DFT results

| Compound | Case | Theory | Remark | Effective coordination number of Zr | max. Zr displacement from ideal site [Å] | Mean titanium–ligand distance [Å] | Shortest Ti bond length [Å] | Effective coordination number of Ti | max. Ti displacement from ideal site [Å] |
|---|---|---|---|---|---|---|---|---|---|
| a (110) superlattice of perovskite BaTiO3 and BaZrO3 | 1 and 1 cation planes in turn, stress-free, space group P4mm | r2SCAN+rVV10 | not checked against measurements | 6 | 0.05 | 1.935 | 1.804 | 5 | 0.21 |